Relaxed structures from a DFT study of Os on Ga's site in GaP (F-43m)

They can include metastable forms and reference structures, such as a clean host or a free molecule. Learned potentials proposed many of the starting structures, and made any amorphous part.

A periodic cell (Ga107OsP108, charge -2, net moment 3 μB), relaxed in HSE06:
216
Lattice="0 0 16.3558 0 16.3559 0 -16.3559 0 0" pbc="T T T"
Ga -10.923 0 0
Ga -5.433 -0.001 0
Os 0.001 -0.001 0.001
Ga -13.656 2.699 0.037
Ga -8.178 2.722 0
Ga 0 5.433 0
Ga -10.904 5.452 0.005
Ga -13.634 8.178 0
Ga -8.178 8.178 -0.001
Ga -2.722 8.178 0
Ga -5.452 10.904 0.005
Ga 0 10.923 0
Ga -8.178 13.633 0
Ga -2.699 13.656 0.037
P -15.034 1.322 1.322
P -1.322 15.034 1.322
P -9.545 1.363 1.362
P -4.072 1.36 1.361
P -12.261 4.096 1.364
P -6.812 4.088 1.363
P -1.36 4.072 1.361
P -14.994 6.812 1.362
P -9.538 6.818 1.363
P -4.088 6.812 1.363
P -12.269 9.544 1.362
P -6.818 9.538 1.363
P -1.363 9.545 1.362
P -14.997 12.284 1.359
P -9.544 12.269 1.362
P -4.096 12.261 1.364
P -12.284 14.996 1.359
P -6.812 14.994 1.362
Ga -13.658 0.037 2.698
Ga -8.178 0 2.722
Ga -16.319 2.699 2.7
Ga -10.909 2.729 2.728
Ga -5.437 2.713 2.713
Ga -13.628 5.449 2.728
Ga -8.176 5.45 2.724
Ga -2.713 5.437 2.713
Ga -10.907 8.181 2.723
Ga -5.45 8.176 2.724
Ga 0 8.178 2.722
Ga -13.643 10.919 2.713
Ga -8.181 10.907 2.723
Ga -2.729 10.909 2.728
Ga -10.919 13.643 2.713
Ga -5.449 13.628 2.728
Ga -0.037 13.658 2.698
Ga -2.699 16.319 2.7
P -12.262 1.365 4.094
P -6.813 1.363 4.087
P -1.361 1.361 4.073
P -14.992 4.096 4.094
P -9.538 4.09 4.09
P -4.086 4.086 4.086
P -12.266 6.819 4.09
P -6.814 6.814 4.089
P -1.363 6.813 4.087
P -14.994 9.544 4.087
P -9.542 9.542 4.088
P -4.091 9.538 4.09
P -12.271 12.271 4.085
P -6.819 12.266 4.09
P -1.365 12.262 4.094
P -14.997 14.996 4.072
P -9.545 14.994 4.087
P -4.096 14.992 4.094
Ga 0 0 5.433
Ga -13.628 2.729 5.447
Ga -8.176 2.724 5.449
Ga -2.714 2.714 5.437
Ga -5.447 5.447 5.447
Ga -13.633 8.181 5.449
Ga -8.178 8.178 5.45
Ga -2.724 8.176 5.449
Ga -10.91 10.909 5.446
Ga -13.643 13.643 5.437
Ga -8.181 13.633 5.449
Ga -2.729 13.628 5.447
Ga -10.905 0.007 5.451
Ga -16.351 5.452 5.452
Ga -10.905 5.451 5.451
Ga -5.452 10.905 5.451
Ga -0.007 10.905 5.451
Ga -5.452 16.351 5.452
P -14.994 1.363 6.811
P -9.538 1.364 6.817
P -4.087 1.363 6.813
P -12.266 4.09 6.818
P -6.814 4.089 6.814
P -1.363 4.087 6.812
P -14.993 6.818 6.818
P -9.541 6.815 6.815
P -4.089 6.814 6.814
P -12.268 9.542 6.813
P -6.816 9.541 6.815
P -1.364 9.538 6.817
P -14.994 12.269 6.811
P -9.543 12.268 6.813
P -4.091 12.266 6.818
P -12.269 14.994 6.811
P -6.818 14.993 6.818
P -1.363 14.994 6.811
Ga -13.634 0 8.177
Ga -8.178 0.001 8.178
Ga -2.722 0 8.178
Ga -10.906 2.724 8.18
Ga -5.449 2.724 8.177
Ga 0 2.722 8.178
Ga -13.632 5.449 8.18
Ga -2.724 5.449 8.177
Ga -8.178 5.45 8.178
Ga -10.906 8.178 8.178
Ga -5.45 8.178 8.178
Ga -0.001 8.178 8.178
Ga -13.633 10.907 8.175
Ga -8.178 10.906 8.178
Ga -2.724 10.906 8.18
Ga -10.907 13.633 8.175
Ga -5.45 13.632 8.18
Ga 0 13.634 8.177
P -12.269 1.363 9.543
P -6.817 1.363 9.538
P -1.362 1.362 9.545
P -14.993 4.088 9.544
P -9.542 4.089 9.542
P -4.089 4.089 9.539
P -12.267 6.814 9.542
P -6.815 6.815 9.541
P -1.363 6.817 9.538
P -14.993 9.538 9.538
P -9.541 9.541 9.54
P -4.089 9.542 9.542
P -12.266 12.266 9.537
P -6.814 12.267 9.542
P -1.363 12.269 9.543
P -14.994 14.994 9.544
P -9.538 14.993 9.537
P -4.088 14.993 9.544
Ga -5.451 0.006 10.905
Ga 0 0 10.923
Ga -13.642 2.713 10.919
Ga -8.179 2.724 10.907
Ga -2.727 2.727 10.91
Ga -10.909 5.447 10.909
Ga -5.451 5.45 10.905
Ga -0.006 5.451 10.905
Ga -13.632 8.176 10.906
Ga -8.178 8.178 10.906
Ga -2.724 8.179 10.907
Ga -16.351 10.904 10.904
Ga -10.905 10.905 10.904
Ga -5.447 10.909 10.909
Ga -13.628 13.628 10.907
Ga -8.176 13.632 10.906
Ga -2.713 13.642 10.919
Ga -10.904 16.351 10.904
P -14.995 1.36 12.283
P -9.543 1.363 12.268
P -4.093 1.362 12.262
P -12.27 4.086 12.27
P -6.817 4.089 12.267
P -1.362 4.093 12.262
P -14.993 6.812 12.268
P -9.542 6.814 12.267
P -4.089 6.817 12.267
P -12.266 9.538 12.265
P -6.814 9.542 12.267
P -1.363 9.543 12.268
P -14.992 12.261 12.26
P -9.538 12.266 12.265
P -4.086 12.27 12.27
P -12.261 14.992 12.26
P -6.812 14.993 12.268
P -1.36 14.995 12.283
Ga -8.178 0 13.633
Ga -10.918 2.714 13.642
Ga -5.446 2.727 13.629
Ga -13.643 5.437 13.642
Ga -8.179 5.449 13.632
Ga -2.727 5.446 13.629
Ga -10.906 8.176 13.632
Ga -5.449 8.179 13.632
Ga 0 8.178 13.633
Ga -13.628 10.909 13.627
Ga -8.176 10.906 13.632
Ga -2.714 10.918 13.642
Ga -10.909 13.628 13.627
Ga -5.437 13.642 13.642
Ga -2.697 0.036 13.659
Ga -0.036 2.697 13.659
Ga -16.319 13.656 13.657
Ga -13.656 16.319 13.657
P -1.32 1.32 15.036
P -12.283 1.361 14.995
P -6.811 1.362 14.994
P -14.995 4.072 14.996
P -9.543 4.087 14.993
P -4.093 4.093 14.994
P -12.269 6.813 14.993
P -6.817 6.817 14.992
P -1.362 6.811 14.994
P -14.994 9.545 14.993
P -9.538 9.538 14.992
P -4.087 9.543 14.993
P -12.262 12.262 14.991
P -6.813 12.269 14.993
P -1.361 12.283 14.995
P -15.034 15.034 15.034
P -9.545 14.994 14.993
P -4.072 14.995 14.996
Ga -2.697 2.697 16.32
Ga -5.451 5.451 16.349
Ga -10.905 10.905 16.348
Ga -13.658 13.658 16.319

A periodic cell (Ga107OsP108, charge -1, net moment 2 μB), relaxed in HSE06:
216
Lattice="0 0 16.3558 0 16.3559 0 -16.3559 0 0" pbc="T T T"
Ga -13.67 2.692 0.029
Ga -8.179 2.722 0.002
Ga -10.914 5.441 0.005
Ga -0.003 5.443 0.004
Ga -13.631 8.176 0.001
Ga -8.177 8.179 0.001
Ga -2.725 8.178 0.001
Ga -5.439 10.917 0.001
Ga -8.178 13.633 0
Ga -2.675 13.673 0.003
Ga -10.918 16.352 0.004
P -1.252 15.081 1.274
P -15.053 1.314 1.382
P -9.545 1.361 1.363
P -4.079 1.368 1.358
P -12.28 4.076 1.367
P -6.815 4.088 1.363
P -1.363 4.083 1.364
P -14.993 6.813 1.364
P -9.543 6.811 1.363
P -4.09 6.815 1.363
P -12.265 9.539 1.364
P -6.81 9.547 1.36
P -1.362 9.543 1.361
P -14.988 12.267 1.362
P -9.542 12.269 1.363
P -4.067 12.288 1.353
P -12.282 14.993 1.363
P -6.811 14.996 1.36
Ga -13.638 0.018 2.727
Ga -8.178 0 2.723
Ga -16.339 2.731 2.731
Ga -10.907 2.724 2.731
Ga -5.444 2.72 2.719
Ga -2.721 5.446 2.72
Ga -13.63 5.451 2.731
Ga -8.177 5.451 2.726
Ga -10.902 8.179 2.726
Ga -5.449 8.182 2.724
Ga 0 8.178 2.725
Ga -13.633 10.907 2.722
Ga -8.174 10.909 2.723
Ga -2.721 10.915 2.722
Ga -10.913 13.637 2.719
Ga -5.439 13.636 2.72
Ga -0.002 13.663 2.692
Ga -2.675 16.353 2.682
P -12.258 1.365 4.102
P -6.813 1.363 4.086
P -1.359 1.37 4.088
P -14.989 4.103 4.106
P -9.54 4.09 4.09
P -4.088 4.088 4.088
P -12.264 6.817 4.091
P -6.813 6.818 4.087
P -1.364 6.815 4.089
P -14.992 9.541 4.089
P -9.537 9.544 4.087
P -4.086 9.547 4.085
P -12.268 12.268 4.088
P -6.807 12.272 4.084
P -1.355 12.281 4.075
P -14.988 14.994 4.089
P -9.542 14.993 4.087
P -4.067 15.003 4.067
Ga -16.354 0.002 5.444
Ga -5.439 -0.001 5.439
Ga -2.723 2.722 5.449
Ga -5.45 5.452 5.449
Ga -2.725 8.182 5.448
Ga -10.904 10.907 5.449
Ga -5.449 10.908 5.448
Ga -0.001 10.913 5.443
Ga -13.633 13.634 5.449
Ga -8.174 13.633 5.446
Ga -2.721 13.634 5.441
Ga -10.9 0.002 5.456
Ga -13.627 2.728 5.455
Ga -8.177 2.724 5.451
Ga -10.904 5.451 5.454
Ga 0 5.458 5.459
Ga -13.631 8.178 5.453
Ga -8.177 8.179 5.451
P -14.992 1.363 6.816
P -9.538 1.363 6.82
P -4.089 1.363 6.815
P -12.265 4.09 6.822
P -6.815 4.09 6.814
P -1.364 4.09 6.817
P -14.992 6.818 6.821
P -9.54 6.816 6.815
P -4.088 6.818 6.813
P -12.265 9.542 6.814
P -6.813 9.543 6.813
P -1.361 9.545 6.811
P -14.992 12.267 6.815
P -9.537 12.269 6.812
P -4.086 12.271 6.809
P -12.265 14.992 6.816
P -6.81 14.996 6.809
P -1.362 14.995 6.813
Ga -13.631 -0.001 8.179
Ga -8.177 -0.001 8.177
Ga -2.725 -0.001 8.178
Ga -10.906 2.723 8.183
Ga -5.454 2.724 8.177
Ga -0.001 2.724 8.18
Ga -13.632 5.449 8.184
Ga -8.179 5.451 8.179
Ga -2.727 5.452 8.178
Ga -10.905 8.177 8.179
Ga -5.451 8.179 8.177
Ga -0.002 8.179 8.177
Ga -13.631 10.903 8.177
Ga -8.177 10.905 8.177
Ga -2.725 10.908 8.174
Ga -10.902 13.63 8.177
Ga -5.449 13.632 8.174
Ga 0 13.631 8.178
P -12.271 1.361 9.547
P -6.821 1.363 9.539
P -1.364 1.362 9.543
P -14.995 4.085 9.547
P -9.543 4.088 9.544
P -4.092 4.09 9.539
P -12.267 6.813 9.543
P -6.816 6.816 9.54
P -1.364 6.815 9.541
P -14.992 9.535 9.538
P -9.54 9.541 9.54
P -4.088 9.543 9.538
P -12.264 12.265 9.539
P -6.813 12.269 9.538
P -1.364 12.267 9.541
P -14.993 14.992 9.543
P -9.543 14.993 9.544
P -4.09 14.993 9.541
Ga -5.458 0.002 10.9
Ga -13.641 2.715 10.918
Ga -8.184 2.722 10.908
Ga -2.732 2.725 10.906
Ga -10.909 5.447 10.909
Ga -0.006 5.446 10.909
Ga -5.455 5.451 10.905
Ga -13.632 8.172 10.907
Ga -8.179 8.177 10.905
Ga -2.727 8.178 10.903
Ga -10.904 10.902 10.905
Ga -5.45 10.907 10.904
Ga 0 10.897 10.898
Ga -13.631 13.625 10.905
Ga -8.177 13.63 10.905
Ga -2.721 13.636 10.909
Ga -10.914 16.351 10.915
Ga -0.004 16.352 10.913
P -15.002 1.357 12.281
P -9.548 1.361 12.273
P -4.102 1.364 12.257
P -12.272 4.084 12.272
P -6.821 4.089 12.267
P -1.369 4.084 12.271
P -14.995 6.809 12.271
P -9.543 6.812 12.267
P -4.092 6.817 12.265
P -12.265 9.534 12.266
P -6.815 9.542 12.266
P -1.364 9.539 12.266
P -14.989 12.25 12.253
P -9.54 12.266 12.266
P -4.088 12.268 12.267
P -12.281 14.989 12.28
P -6.815 14.992 12.268
P -1.363 14.991 12.273
Ga -8.179 -0.002 13.633
Ga -2.719 0.021 13.63
Ga -10.922 2.713 13.642
Ga -5.453 2.728 13.628
Ga -13.641 5.438 13.641
Ga -8.184 5.448 13.633
Ga -2.732 5.45 13.631
Ga -10.906 8.172 13.633
Ga -5.454 8.178 13.631
Ga -0.001 8.176 13.632
Ga -13.627 10.901 13.628
Ga -8.177 10.904 13.632
Ga -2.723 10.907 13.633
Ga -16.339 13.624 13.625
Ga -10.907 13.625 13.632
Ga -5.444 13.636 13.636
Ga -0.028 2.703 13.653
Ga -13.671 16.327 13.664
P -1.368 1.326 15.03
P -12.289 1.354 15.002
P -6.814 1.362 14.994
P -15.002 4.075 14.999
P -9.548 4.083 14.995
P -4.102 4.099 14.991
P -12.271 6.809 14.995
P -6.821 6.817 14.992
P -1.364 6.813 14.994
P -14.992 9.54 14.992
P -9.538 9.536 14.993
P -4.089 9.541 14.992
P -12.258 12.254 14.991
P -6.813 12.269 14.993
P -1.359 12.268 14.985
P -15.053 14.973 15.042
P -9.545 14.993 14.995
P -4.079 14.998 14.988
Os -16.317 0.042 16.314
Ga -2.719 2.725 16.335
Ga -13.638 13.629 16.338
Ga -5.438 0.002 16.354
Ga -5.458 5.456 16.354
Ga -16.354 10.912 16.354
Ga -10.9 10.899 16.354

A periodic cell (Ga107OsP108, net moment 1 μB), relaxed in HSE06:
216
Lattice="0 0 16.3558 0 16.3559 0 -16.3559 0 0" pbc="T T T"
Ga -10.904 -0.001 0.001
Ga -0.027 0.004 0.031
Ga -13.632 2.725 0.001
Ga -0.002 5.449 0.002
Ga -10.908 5.454 0
Ga -13.632 8.178 0.003
Ga -8.18 8.182 0
Ga -2.725 8.178 0.001
Ga -10.904 10.906 0.003
Ga -5.451 10.906 0.002
Ga 0 10.906 0.006
Ga -13.632 13.63 0.006
Ga -8.175 13.632 0.002
Ga -2.73 13.657 0.031
P -4.106 1.379 1.347
P -14.992 1.36 1.366
P -9.541 1.364 1.362
P -12.269 4.087 1.364
P -6.827 4.101 1.355
P -1.368 4.085 1.363
P -14.995 6.812 1.364
P -9.545 6.82 1.362
P -4.09 6.815 1.362
P -12.268 9.542 1.365
P -6.813 9.543 1.364
P -1.363 9.54 1.365
P -14.993 12.267 1.367
P -9.538 12.269 1.364
P -4.086 12.266 1.366
P -12.266 14.992 1.365
P -6.811 14.998 1.363
P -1.414 15.044 1.476
Ga -8.177 0.002 2.724
Os -2.776 0.051 2.676
Ga -10.904 2.725 2.727
Ga -5.469 2.743 2.723
Ga -0.027 2.695 2.722
Ga -13.641 5.44 2.726
Ga -8.184 5.458 2.725
Ga -2.728 5.451 2.724
Ga -10.906 8.18 2.727
Ga -5.451 8.178 2.727
Ga 0 8.176 2.728
Ga -13.63 10.904 2.729
Ga -8.166 10.915 2.726
Ga -2.722 10.904 2.73
Ga -16.353 13.628 2.741
Ga -10.902 13.63 2.728
Ga -5.421 13.657 2.722
Ga -13.63 16.352 2.73
P -1.413 1.25 4.039
P -3.977 15.044 4.038
P -12.266 1.361 4.09
P -6.811 1.364 4.084
P -15.012 4.067 4.087
P -9.54 4.088 4.088
P -4.089 4.085 4.084
P -12.271 6.808 4.087
P -6.814 6.814 4.088
P -1.364 6.812 4.088
P -14.99 9.537 4.091
P -9.534 9.545 4.087
P -4.087 9.54 4.09
P -12.263 12.264 4.091
P -6.793 12.286 4.087
P -1.356 12.259 4.096
P -14.984 14.986 4.096
P -9.538 14.994 4.088
Ga -5.421 0.004 5.425
Ga -2.73 2.695 5.425
Ga -0.003 5.445 5.449
Ga -8.171 13.633 5.449
Ga -10.902 -0.001 5.452
Ga -13.632 2.721 5.452
Ga -8.175 2.724 5.45
Ga -10.904 5.449 5.451
Ga -5.45 5.449 5.45
Ga -13.629 8.173 5.453
Ga -8.175 8.178 5.451
Ga -2.725 8.176 5.452
Ga -16.351 10.897 5.457
Ga -10.899 10.903 5.453
Ga -5.446 10.906 5.452
Ga -13.623 13.625 5.457
Ga -2.711 13.628 5.454
Ga -16.353 16.341 5.455
P -14.993 1.359 6.815
P -9.538 1.362 6.813
P -4.086 1.36 6.816
P -12.269 4.086 6.813
P -6.814 4.088 6.814
P -1.365 4.067 6.796
P -14.995 6.809 6.813
P -9.541 6.815 6.813
P -4.088 6.812 6.813
P -12.265 9.539 6.815
P -6.812 9.543 6.813
P -1.361 9.537 6.818
P -14.99 12.264 6.818
P -9.535 12.269 6.813
P -4.085 12.267 6.815
P -12.263 14.991 6.818
P -6.793 14.995 6.796
P -1.356 14.986 6.824
Ga -8.166 0 8.167
Ga -10.904 2.724 8.176
Ga -5.451 2.725 8.176
Ga 0 2.72 8.176
Ga -13.63 5.449 8.178
Ga -2.726 5.44 8.167
Ga -8.178 5.452 8.175
Ga -10.903 8.177 8.178
Ga -5.449 8.178 8.176
Ga 0.001 8.173 8.179
Ga -13.628 10.902 8.18
Ga -8.175 10.904 8.178
Ga -2.723 10.904 8.178
Ga -16.351 13.625 8.185
Ga -10.899 13.629 8.179
Ga -5.446 13.63 8.176
Ga -13.63 16.352 8.178
Ga -2.722 16.352 8.178
P -12.268 1.362 9.54
P -6.813 1.362 9.539
P -1.362 1.361 9.542
P -14.995 4.086 9.539
P -9.542 4.089 9.538
P -4.088 4.087 9.539
P -12.268 6.814 9.54
P -6.815 6.817 9.538
P -1.365 6.808 9.537
P -14.993 9.539 9.543
P -9.54 9.542 9.54
P -4.087 9.542 9.54
P -12.265 12.267 9.543
P -6.812 12.269 9.539
P -1.361 12.264 9.545
P -14.99 14.991 9.545
P -9.534 14.995 9.537
P -4.087 14.992 9.542
Ga -10.906 -0.001 10.902
Ga -5.451 -0.001 10.904
Ga 0 -0.001 10.906
Ga -13.632 2.724 10.904
Ga -8.18 2.726 10.9
Ga -2.725 2.725 10.904
Ga -0.001 5.449 10.904
Ga -10.905 5.452 10.903
Ga -5.452 5.454 10.9
Ga -13.63 8.177 10.905
Ga -8.178 8.179 10.903
Ga -2.725 8.18 10.902
Ga -10.903 10.904 10.905
Ga -5.449 10.906 10.904
Ga 0.001 10.903 10.909
Ga -13.629 13.629 10.909
Ga -8.175 13.631 10.904
Ga -2.725 13.63 10.906
P -14.995 1.362 12.27
P -9.545 1.364 12.262
P -4.09 1.364 12.266
P -12.27 4.089 12.265
P -6.818 4.092 12.261
P -1.364 4.088 12.268
P -14.995 6.815 12.267
P -9.543 6.817 12.265
P -4.09 6.819 12.262
P -12.268 9.542 12.268
P -6.815 9.544 12.265
P -1.365 9.545 12.274
P -14.995 12.269 12.273
P -9.541 12.269 12.267
P -4.088 12.269 12.27
P -12.271 14.995 12.274
P -6.814 14.994 12.268
P -1.364 14.994 12.27
Ga -13.641 0 13.642
Ga -8.184 0.001 13.624
Ga -2.728 0.002 13.631
Ga -10.908 2.726 13.628
Ga -5.456 2.73 13.624
Ga -0.002 2.724 13.633
Ga -13.633 5.452 13.63
Ga -8.18 5.454 13.628
Ga -2.727 5.458 13.624
Ga -10.905 8.179 13.63
Ga -5.452 8.182 13.628
Ga -0.001 8.178 13.633
Ga -13.63 10.904 13.633
Ga -8.178 10.907 13.63
Ga -2.726 10.915 13.642
Ga -10.904 13.631 13.633
Ga -5.45 13.632 13.633
Ga -0.003 13.633 13.637
P -12.269 1.362 14.995
P -6.827 1.371 14.981
P -1.368 1.363 14.997
P -14.994 4.087 14.994
P -9.547 4.092 14.99
P -4.097 4.101 14.981
P -12.27 6.817 14.993
P -6.818 6.821 14.99
P -1.364 6.814 14.994
P -14.995 9.543 14.996
P -9.542 9.544 14.993
P -4.088 9.543 14.995
P -12.269 12.269 14.996
P -6.813 12.268 14.994
P -1.365 12.286 15.015
P -15.012 14.995 15.015
P -9.54 14.994 14.994
P -4.089 14.998 14.997
Ga -5.469 0.003 16.339
Ga -2.729 2.743 16.339
Ga -8.184 2.73 16.352
Ga -5.456 5.458 16.352

A periodic cell (Ga107OsP108, charge +1), relaxed in HSE06:
216
Lattice="0 0 16.3558 0 16.3559 0 -16.3559 0 0" pbc="T T T"
Ga -10.895 0 0
Ga -5.461 0 0
Ga -8.178 2.727 0
Ga -2.727 2.727 0.027
Ga -5.447 5.447 0.003
Ga 0 5.461 0
Ga -13.628 8.178 0
Ga -8.177 8.177 -0.001
Ga -2.727 8.178 0
Ga -10.908 10.908 0.004
Ga 0 10.895 0
Ga -13.627 13.628 0.026
Ga -8.178 13.628 0
Os -16.351 16.351 0.005
P -15.046 1.312 1.31
P -1.312 15.046 1.31
P -9.539 1.363 1.363
P -4.098 1.364 1.363
P -12.278 4.078 1.365
P -6.816 4.089 1.362
P -1.364 4.098 1.363
P -14.993 6.817 1.363
P -9.545 6.811 1.362
P -4.089 6.816 1.362
P -12.267 9.54 1.363
P -6.811 9.545 1.362
P -1.363 9.539 1.363
P -14.993 12.259 1.363
P -9.54 12.267 1.363
P -4.078 12.278 1.365
P -12.259 14.993 1.363
P -6.817 14.993 1.363
Ga -8.178 0 2.727
Ga -2.729 0.028 2.728
Ga -10.903 2.724 2.724
Ga -5.459 2.732 2.732
Ga -0.028 2.729 2.728
Ga -13.632 5.454 2.724
Ga -8.179 5.453 2.726
Ga -2.732 5.459 2.732
Ga -10.903 8.177 2.726
Ga -5.453 8.179 2.726
Ga 0 8.178 2.727
Ga -13.624 10.898 2.732
Ga -8.177 10.903 2.726
Ga -2.724 10.903 2.724
Ga -16.33 13.627 2.728
Ga -10.898 13.624 2.732
Ga -5.454 13.632 2.724
Ga -13.627 16.33 2.729
P -12.278 1.364 4.078
P -6.816 1.363 4.089
P -1.363 1.363 4.098
P -14.991 4.078 4.078
P -9.543 4.088 4.088
P -4.09 4.09 4.09
P -12.268 6.813 4.088
P -6.815 6.815 4.089
P -1.363 6.816 4.089
P -14.993 9.54 4.089
P -9.54 9.54 4.089
P -4.087 9.543 4.088
P -12.266 12.266 4.09
P -6.813 12.268 4.088
P -1.364 12.278 4.078
P -14.993 14.993 4.097
P -9.54 14.993 4.089
P -4.078 14.991 4.078
Ga -5.448 0.004 5.448
Ga -0.004 5.447 5.448
Ga -16.352 10.908 5.448
Ga -10.908 16.352 5.448
Ga 0 0 5.461
Ga -13.632 2.724 5.453
Ga -8.179 2.726 5.453
Ga -2.732 2.732 5.459
Ga -10.904 5.452 5.452
Ga -5.454 5.454 5.454
Ga -13.63 8.177 5.453
Ga -8.178 8.178 5.453
Ga -2.726 8.179 5.453
Ga -10.902 10.902 5.454
Ga -5.452 10.904 5.452
Ga -13.624 13.624 5.458
Ga -8.177 13.63 5.453
Ga -2.724 13.632 5.453
P -14.993 1.363 6.817
P -9.544 1.361 6.811
P -4.089 1.363 6.816
P -12.268 4.088 6.813
P -6.815 4.088 6.816
P -1.363 4.089 6.816
P -14.994 6.811 6.811
P -9.541 6.815 6.815
P -4.088 6.816 6.816
P -12.267 9.54 6.815
P -6.815 9.541 6.815
P -1.361 9.544 6.811
P -14.993 12.267 6.815
P -9.54 12.267 6.815
P -4.088 12.268 6.813
P -12.267 14.993 6.815
P -6.811 14.994 6.811
P -1.363 14.993 6.817
Ga -13.628 0 8.178
Ga -8.177 0.001 8.178
Ga -2.727 0 8.178
Ga -10.903 2.726 8.176
Ga -5.453 2.726 8.18
Ga 0 2.727 8.178
Ga -13.63 5.453 8.177
Ga -8.178 5.453 8.178
Ga -2.726 5.453 8.18
Ga -10.903 8.178 8.178
Ga -5.453 8.178 8.178
Ga -0.001 8.177 8.178
Ga -13.63 10.903 8.179
Ga -8.178 10.903 8.178
Ga -2.726 10.903 8.177
Ga -10.903 13.63 8.179
Ga -5.453 13.63 8.177
Ga 0 13.628 8.178
P -12.267 1.363 9.54
P -6.811 1.361 9.545
P -1.363 1.363 9.539
P -14.994 4.089 9.54
P -9.54 4.088 9.54
P -4.087 4.087 9.543
P -12.267 6.815 9.54
P -6.815 6.815 9.541
P -1.361 6.811 9.545
P -14.994 9.545 9.545
P -9.541 9.541 9.541
P -4.088 9.54 9.54
P -12.268 12.268 9.543
P -6.815 12.267 9.54
P -1.363 12.267 9.54
P -14.993 14.993 9.539
P -9.545 14.994 9.545
P -4.089 14.994 9.54
Ga -10.908 0.004 10.908
Ga 0 0 10.894
Ga -13.624 2.732 10.897
Ga -8.176 2.726 10.903
Ga -2.724 2.724 10.903
Ga -16.353 5.447 10.909
Ga -10.902 5.454 10.902
Ga -5.452 5.452 10.904
Ga -13.63 8.179 10.903
Ga -8.178 8.178 10.903
Ga -2.726 8.176 10.903
Ga -10.904 10.904 10.904
Ga -5.454 10.902 10.902
Ga -0.004 10.908 10.908
Ga -13.632 13.632 10.902
Ga -8.179 13.63 10.903
Ga -2.733 13.624 10.897
Ga -5.447 16.353 10.909
P -14.993 1.364 12.258
P -9.54 1.363 12.267
P -4.076 1.364 12.28
P -12.266 4.09 12.266
P -6.812 4.087 12.268
P -1.364 4.076 12.28
P -14.994 6.816 12.267
P -9.54 6.816 12.268
P -4.087 6.812 12.268
P -12.268 9.543 12.268
P -6.816 9.54 12.268
P -1.363 9.54 12.267
P -14.991 12.278 12.278
P -9.543 12.268 12.268
P -4.09 12.266 12.266
P -12.278 14.991 12.278
P -6.816 14.994 12.267
P -1.364 14.993 12.258
Ga -13.627 0.028 13.627
Ga -8.178 0 13.629
Ga -16.329 2.727 13.629
Ga -10.897 2.732 13.624
Ga -5.453 2.724 13.632
Ga -13.624 5.459 13.623
Ga -8.176 5.453 13.63
Ga -2.724 5.453 13.632
Ga -10.903 8.179 13.63
Ga -5.453 8.176 13.63
Ga 0 8.178 13.629
Ga -13.632 10.903 13.632
Ga -8.179 10.903 13.63
Ga -2.732 10.897 13.624
Ga -10.903 13.632 13.632
Ga -5.459 13.624 13.623
Ga -0.028 13.627 13.627
Ga -2.727 16.329 13.629
P -12.258 1.363 14.993
P -6.817 1.363 14.992
P -14.993 4.098 14.992
P -9.54 4.089 14.993
P -4.076 4.076 14.992
P -12.267 6.816 14.993
P -6.811 6.811 14.994
P -1.363 6.817 14.992
P -14.993 9.539 14.993
P -9.544 9.544 14.995
P -4.089 9.54 14.993
P -12.278 12.278 14.992
P -6.816 12.267 14.993
P -1.363 12.258 14.993
P -15.046 15.046 15.044
P -9.539 14.993 14.993
P -4.098 14.993 14.992
P -1.304 1.304 15.051
Ga -13.627 2.729 16.328
Ga -2.729 13.627 16.328
Ga -10.908 5.448 16.352
Ga -5.448 10.908 16.352
